DFT (r2SCAN) gives Ga4SeS3 in Cmmm a V/N of 18.4 Å³ per atom. r²SCAN+D3(BJ)-ATM gives C8H8O2Te2 in P-1 (-1% biaxial strain in the (001) plane) a V/N of 11.5 Å³ per atom.